Calculated properties

## TaTe4 (C2/c), Lu substituting for Ta, 1 in 6
hybrid DFT (HSE06) results
remark: doubtful: it includes the strain energy of another functional's geometry
substitution energy: -2.2 eV